Computed values

| compound | case | theory | remark | nuclear quadrupole coupling constant C_Q of ⁷¹Ga [MHz] |
|---|---|---|---|---|
| a-Ga-Zn-O (cation ratio Ga:Zn = 5:1) | Ga atom (bonded to 4 O; 3.38 Å from the defect) at an O vacancy holding two H (charge +2; as one H on metal and a hydroxyl; the missing O was bonded to 2 Ga and 1 Zn; nearest metals Ga at 1.8 Å, Ga at 2.1 Å, Zn at 2.5 Å, Ga at 2.9 Å and Ga at 3.1 Å) | LAK on r2SCAN geometries | such values missed their lab check; a learned potential made the glass; the sign means little, as η is near 1 | -29.9 |